First-principles data

## Y6AuAg5 (P2/m), (001) surface, 7.6 Å film
DFT (PBEsol) results
E_vac − E_F: 3.33 eV

## Y2Pt6Al, (001) film, about 12 Å thick (on the ordered crystal's own axes)
r2SCAN meta-GGA results
E_vac − E_F: 4.61 eV